Relaxed structures from a DFT study of RuO4 adsorbed on bare GaAs(110)

They can include metastable forms and reference structures, such as a clean host or a free molecule. Learned potentials proposed many of the starting structures, and made any amorphous part.

A slab (As30Ga30O4Ru), relaxed in r2SCAN+rVV10 with the first 24 atoms held:
65
Lattice="11.9803 0 0 0 11.2952 0 0 0 25" pbc="T T F"
As 1.997 1.584 5
As 5.99 1.583 5.001
As 9.984 1.584 5
As 1.997 7.231 5
As 5.99 7.231 5
As 9.984 7.231 5
Ga 0 0.397 5.671
Ga 3.993 0.396 5.671
Ga 7.987 0.396 5.671
Ga 0 6.044 5.671
Ga 3.993 6.044 5.671
Ga 7.987 6.044 5.671
Ga 1.996 2.787 7.159
Ga 5.99 2.787 7.159
Ga 9.984 2.787 7.159
As 0 4.211 7.239
As 3.993 4.21 7.239
As 7.987 4.21 7.239
Ga 1.997 8.434 7.158
Ga 5.99 8.434 7.159
Ga 9.984 8.434 7.158
As 0 9.858 7.238
As 3.994 9.858 7.238
As 7.987 9.858 7.238
Ga 0.045 0.006 9.221
Ga 7.942 0.007 9.221
As 2.021 1.436 9.239
As 5.966 1.436 9.239
As 9.984 1.388 9.239
Ga 0.024 5.671 9.223
Ga 7.963 5.671 9.222
As 2.024 7.074 9.223
As 5.963 7.074 9.223
As 9.984 7.077 9.21
Ga 3.993 5.607 9.26
Ga 3.994 11.256 9.257
Ga 9.983 3.037 11.046
As 0.024 9.783 11.143
As 7.963 9.783 11.143
As 0.03 4.318 11.228
As 7.957 4.319 11.227
Ga 1.964 2.815 11.286
Ga 6.023 2.816 11.286
As 3.994 4.211 11.299
Ga 9.984 8.366 11.313
As 3.994 9.807 11.252
Ga 2.01 8.321 11.359
Ga 5.978 8.321 11.359
Ga 3.994 0.376 12.778
O 9.977 2.266 12.833
Ga 0.349 0.083 12.874
Ga 7.639 0.082 12.875
Ga 3.993 6.055 12.913
Ga 8.086 5.845 13.184
Ga 11.881 5.847 13.183
As 2.034 1.62 13.507
As 5.954 1.62 13.507
As 1.958 7.187 13.528
As 6.03 7.187 13.528
As 9.984 7.365 13.461
As 9.984 0.68 13.743
Ru 9.984 3.498 14.467
O 8.529 4.559 14.543
O 11.438 4.559 14.542
O 9.985 1.714 15.185

A slab (As30Ga30O4Ru), relaxed in r2SCAN+rVV10 with the first 24 atoms held:
65
Lattice="11.9803 0 0 0 11.2952 0 0 0 25" pbc="T T F"
As 1.997 1.584 5
As 5.99 1.583 5.001
As 9.984 1.584 5
As 1.997 7.231 5
As 5.99 7.231 5
As 9.984 7.231 5
Ga 0 0.397 5.671
Ga 3.993 0.396 5.671
Ga 7.987 0.396 5.671
Ga 0 6.044 5.671
Ga 3.993 6.044 5.671
Ga 7.987 6.044 5.671
Ga 1.996 2.787 7.159
Ga 5.99 2.787 7.159
Ga 9.984 2.787 7.159
As 0 4.211 7.239
As 3.993 4.21 7.239
As 7.987 4.21 7.239
Ga 1.997 8.434 7.158
Ga 5.99 8.434 7.159
Ga 9.984 8.434 7.158
As 0 9.858 7.238
As 3.994 9.858 7.238
As 7.987 9.858 7.238
Ga 3.973 -0.001 9.23
As 1.987 1.426 9.229
As 5.985 1.406 9.213
As 9.986 1.428 9.233
Ga 3.992 5.647 9.234
Ga 11.977 5.628 9.243
Ga 7.995 5.668 9.219
As 1.987 7.065 9.214
As 5.989 7.091 9.249
As 9.994 7.087 9.231
Ga 7.999 11.286 9.243
Ga 11.975 11.283 9.235
Ga 5.988 2.837 11.197
As 0.019 4.194 11.239
As 3.97 4.212 11.232
As 8.024 4.22 11.201
As 0.005 9.845 11.224
As 3.995 9.863 11.192
As 7.981 9.892 11.24
Ga 2.003 2.733 11.321
Ga 10.006 2.764 11.313
Ga 2.014 8.415 11.271
Ga 5.996 8.44 11.343
Ga 9.966 8.44 11.305
Ga 11.979 0.387 12.782
Ga 7.996 6.041 12.785
Ga 0.011 6.054 12.782
Ga 4.002 6.057 12.803
Ga 8.159 0.17 13.083
Ga 3.556 11.144 13.192
As 1.938 1.584 13.506
As 10.053 1.6 13.495
As 6.504 2.083 13.456
As 6.006 7.217 13.488
As 9.989 7.233 13.459
As 2.002 7.253 13.452
O 5.223 0.826 13.872
O 7.258 10.587 14.519
O 4.183 10.034 14.585
Ru 5.657 10.922 15.268
O 5.45 0.284 16.787

A slab (As30Ga30O4Ru), relaxed in r2SCAN+rVV10 with the first 24 atoms held:
65
Lattice="11.9803 0 0 0 11.2952 0 0 0 25" pbc="T T F"
As 1.997 1.584 5
As 5.99 1.583 5.001
As 9.984 1.584 5
As 1.997 7.231 5
As 5.99 7.231 5
As 9.984 7.231 5
Ga 0 0.397 5.671
Ga 3.993 0.396 5.671
Ga 7.987 0.396 5.671
Ga 0 6.044 5.671
Ga 3.993 6.044 5.671
Ga 7.987 6.044 5.671
Ga 1.996 2.787 7.159
Ga 5.99 2.787 7.159
Ga 9.984 2.787 7.159
As 0 4.211 7.239
As 3.993 4.21 7.239
As 7.987 4.21 7.239
Ga 1.997 8.434 7.158
Ga 5.99 8.434 7.159
Ga 9.984 8.434 7.158
As 0 9.858 7.238
As 3.994 9.858 7.238
As 7.987 9.858 7.238
As 6.026 1.316 9.175
As 2.01 1.406 9.222
As 9.997 1.422 9.234
Ga 4.025 5.727 9.214
Ga 7.972 5.67 9.237
Ga 11.937 5.659 9.197
As 1.951 7.06 9.186
Ga 8.041 11.258 9.21
As 9.964 7.11 9.259
As 6.009 7.159 9.259
Ga 0.006 11.244 9.282
Ga 3.985 11.221 9.292
Ga 6.137 2.551 11.247
As 11.843 4.28 11.19
As 4.68 4.407 11.168
As 8 9.896 11.224
Ga 1.722 2.704 11.268
Ga 9.931 2.803 11.28
As 7.962 4.248 11.26
As 0.067 9.794 11.294
As 3.895 9.817 11.331
Ga 2.017 8.089 11.447
Ga 5.988 8.51 11.371
Ga 9.984 8.458 11.36
O 3.054 3.898 11.798
O 3.329 6.698 11.759
Ga 11.763 0.332 12.83
Ga 3.992 0.416 12.814
Ga 7.951 0.385 12.829
Ru 2.215 5.441 12.91
Ga 7.97 6.1 12.865
O 1.119 7.124 12.872
Ga 11.617 5.915 13.033
Ga 4.569 6.046 13.034
As 1.861 1.498 13.438
As 5.971 1.596 13.519
As 9.889 1.661 13.499
As 9.854 7.349 13.58
As 6.238 7.546 13.662
O 0.601 4.761 14.305
As 2.127 3.942 14.688

A slab (As30Ga30O4Ru), relaxed in r2SCAN+rVV10 with the first 24 atoms held:
65
Lattice="11.9803 0 0 0 11.2952 0 0 0 25" pbc="T T F"
As 1.997 1.584 5
As 5.99 1.583 5.001
As 9.984 1.584 5
As 1.997 7.231 5
As 5.99 7.231 5
As 9.984 7.231 5
Ga 0 0.397 5.671
Ga 3.993 0.396 5.671
Ga 7.987 0.396 5.671
Ga 0 6.044 5.671
Ga 3.993 6.044 5.671
Ga 7.987 6.044 5.671
Ga 1.996 2.787 7.159
Ga 5.99 2.787 7.159
Ga 9.984 2.787 7.159
As 0 4.211 7.239
As 3.993 4.21 7.239
As 7.987 4.21 7.239
Ga 1.997 8.434 7.158
Ga 5.99 8.434 7.159
Ga 9.984 8.434 7.158
As 0 9.858 7.238
As 3.994 9.858 7.238
As 7.987 9.858 7.238
Ga 0.042 0.003 9.224
Ga 7.945 0.003 9.224
As 2.019 1.433 9.238
As 5.968 1.433 9.238
As 9.984 1.387 9.229
Ga 0.023 5.673 9.221
Ga 7.965 5.672 9.221
As 2.023 7.078 9.224
As 5.965 7.076 9.224
As 9.984 7.079 9.213
Ga 3.993 5.611 9.258
Ga 3.993 11.256 9.257
Ga 9.985 3.013 11.05
As 0.029 4.309 11.217
As 7.959 4.308 11.218
As 0.021 9.79 11.157
As 7.966 9.79 11.157
Ga 1.966 2.812 11.284
Ga 6.021 2.812 11.284
As 3.994 4.208 11.291
Ga 9.984 8.369 11.317
As 3.993 9.809 11.255
Ga 2.006 8.328 11.36
Ga 5.98 8.328 11.359
Ga 3.993 0.379 12.78
O 9.988 2.266 12.827
Ga 0.328 0.099 12.889
Ga 7.659 0.099 12.887
Ga 3.993 6.047 12.903
Ga 8.076 5.842 13.159
Ga 11.893 5.842 13.159
As 2.035 1.625 13.505
As 5.952 1.623 13.505
As 1.961 7.183 13.526
As 6.026 7.181 13.525
As 9.984 7.34 13.457
As 9.984 0.712 13.762
Ru 9.984 3.567 14.537
O 11.485 4.542 14.549
O 8.484 4.543 14.55
O 9.982 1.757 15.201

A slab (As30Ga30O4Ru), relaxed in r2SCAN+rVV10 with the first 24 atoms held:
65
Lattice="11.9803 0 0 0 11.2952 0 0 0 25" pbc="T T F"
As 1.997 1.584 5
As 5.99 1.583 5.001
As 9.984 1.584 5
As 1.997 7.231 5
As 5.99 7.231 5
As 9.984 7.231 5
Ga 0 0.397 5.671
Ga 3.993 0.396 5.671
Ga 7.987 0.396 5.671
Ga 0 6.044 5.671
Ga 3.993 6.044 5.671
Ga 7.987 6.044 5.671
Ga 1.996 2.787 7.159
Ga 5.99 2.787 7.159
Ga 9.984 2.787 7.159
As 0 4.211 7.239
As 3.993 4.21 7.239
As 7.987 4.21 7.239
Ga 1.997 8.434 7.158
Ga 5.99 8.434 7.159
Ga 9.984 8.434 7.158
As 0 9.858 7.238
As 3.994 9.858 7.238
As 7.987 9.858 7.238
As 1.987 1.427 9.229
As 5.985 1.405 9.211
As 9.986 1.428 9.233
Ga 3.992 5.647 9.234
Ga 11.978 5.628 9.243
Ga 7.995 5.669 9.218
As 1.988 7.066 9.216
As 5.989 7.092 9.25
As 9.995 7.086 9.229
Ga 3.973 11.293 9.231
Ga 8 11.286 9.243
Ga 11.976 11.284 9.234
Ga 5.987 2.838 11.192
As 0.018 4.194 11.239
As 3.97 4.212 11.233
As 8.023 4.222 11.202
As 0.004 9.845 11.223
As 3.997 9.867 11.196
As 7.982 9.89 11.237
Ga 2.002 2.734 11.322
Ga 10.004 2.765 11.312
Ga 2.016 8.418 11.272
Ga 5.995 8.44 11.344
Ga 9.968 8.438 11.302
Ga 11.977 0.386 12.783
Ga 7.996 6.044 12.786
Ga 0.011 6.055 12.78
Ga 4.001 6.058 12.803
Ga 8.174 0.137 13.103
Ga 3.567 11.153 13.197
As 6.509 2.075 13.448
As 1.937 1.586 13.508
As 10.048 1.602 13.496
As 6.004 7.219 13.49
As 9.99 7.234 13.459
As 2.002 7.254 13.452
O 5.233 0.82 13.866
O 7.277 10.558 14.516
O 4.173 10.031 14.586
Ru 5.661 10.894 15.272
O 5.506 0.246 16.8
